Simulation summary

ordered Bi2Te1.5Se1.5 (space group R-3m, rhombohedral) was studied in GFN1-xTB (tight binding), where its B_0 equals 41 GPa. ordered GaAl0.5In0.5O3 (space group R3, rhombohedral) was studied in MACE-MPA-0 (machine-learned potential), where its B_0 equals 184 GPa. Within optB88-vdW, ordered Ge0.3Si0.7 (space group Imm2, orthorhombic) is found to have a B_0 of 78 GPa. Sc2InGaO6 (space group R3) was studied in DFT (PBEsol), where its B_0 equals 185 GPa. Within PET-MAD-S 1.6+D3(BJ) (machine-learned potential), ZnGeBr6 (space group R3) is found to have a B_0 of 19 GPa. CdAlCrS4 (space group Imma, orthorhombic) was studied in PET-OMat-S (machine-learned potential), where its B_0 equals 80 GPa. ordered GaAs0.75P0.25 (space group P-43m, cubic) was studied in DFT (PBEsol), where its B_0 equals 73 GPa. NaCoF4 (space group Cmmm, orthorhombic) was studied in PBEsol+U, where its B_0 equals 52 GPa. Within DFT-LDA, ordered PbSnSe1.5S0.5 (space group I4/mmm, tetragonal) is found to have a B_0 of 60 GPa. ordered In0.25Al0.75As0.75Sb0.25 (space group Cm, monoclinic) was studied in SevenNet-l3i5+D3(BJ) (machine-learned potential), where its B_0 equals 62 GPa. In experiments on CdTe (F-43m), the bulk modulus is 42.9 GPa. cadmium telluride (CdTe) was studied in PET-OMat-S (machine-learned potential), where its B_0 equals 34 GPa. Within PET-OMat-S (machine-learned potential), YVAl6 (space group I4mm, tetragonal) is found to have a B_0 of 88 GPa.